First-principles data

* Sn₂HfF₈ in C2/m, atomically thin sheet, 2-layer-thick film: rVV10 mean distance to the nearest neighbour 2.073 Å, height between the outermost atoms 7.996 Å, mean spacing of the layers 4.958 Å